S2Zr [I4_1/amd]
functional: DFT (r2SCAN)
remark: doubtful: it includes the strain energy of another functional's geometry
total-energy difference E − E_P21/c: 42.93 meV atom⁻¹

polar orthorhombic HfO2 [Pca2_1]
functional: PW91
remark: doubtful: it includes the strain energy of another functional's geometry
total-energy difference E − E_P21/c: 21.63 meV atom⁻¹

Se2Zr [I4_1/amd]
functional: GFN1-xTB (tight binding)
total-energy difference E − E_P21/c: 4.49 meV atom⁻¹

Bi2O3 [P-421c]
functional: DFT-PBE
remark: doubtful: it includes the strain energy of another functional's geometry
total-energy difference E − E_P21/c: 16.46 meV atom⁻¹

akimotoite (MgO3Si) [R-3]
functional: DFT (r2SCAN)
total-energy difference E − E_P21/c: 109.2 meV atom⁻¹

fluorite O2Zr
functional: rigid-ion Morse (force field)
total-energy difference E − E_P21/c: 12.64 meV atom⁻¹